Task: estimate the GGA-PBEsol result for CuPt-ordered Ga2PAs [R3m].
Answer: elastic constant C33 159.2 GPa, elastic constant C44 42.46 GPa, Poisson's ratio (Hill average) 0.241, Vickers hardness (empirical estimate) 7.254 GPa, longitudinal speed of sound in a polycrystal 5.432 km/s and transverse speed of sound in a polycrystal 3.173 km/s